Computed values

Task: estimate the DFT-r2SCAN result for the As_Si defect in Mn2FeSi (space group I4/mmm) (sublattice concentration 1/8) (remark: doubtful).
Answer: DOS near E_F (about ±0.4 eV) 0.618 states/eV per atom, spin polarisation near the Fermi level 67.98 %, net magnetic moment of the simulation cell (spin only) 17.86 μ_B and highest spin moment of any atom 2.935 μ_B

Q: What does DFT-PBEsol give for the neutral Nb_Ge defect in Nb4AlGeC2 (space group P-6m2) (supercell of 32 atoms)?
A: The DOS near E_F (about ±0.4 eV) is 0.416 states/eV per atom.